Calculated properties

At the DFT-HSE06 level, rhombohedral NiTi3Sn2(PO4)6 in R3, no. 146 shows a maximum absolute site-projected moment within Ni spheres of 1.73 μB.

Measurements on K2MnF4 (I4/mmm) find an ordered moment of 4.54 μB (K2NiF4 type, single crystal, for Mn, 4.2 K, neutron scattering). According to DFT-HSE06, layered perovskite K2MnF4 has a maximum absolute site-projected moment within Mn spheres of 4.23 μB.